First-principles data

FeCo2Ge2 (Pmma), Sb incorporated on the Ge sublattice (9-fold site), doped with 12.5% antimony / DFT-r2SCAN / mean density of states in a window of roughly ±0.4 eV centred on E_F 0.607 states/eV per atom / spin polarization ratio near the Fermi energy -32.43 % / net μ_spin per cell 15.24 μB / largest local spin magnetic moment μ_spin 2.805 μB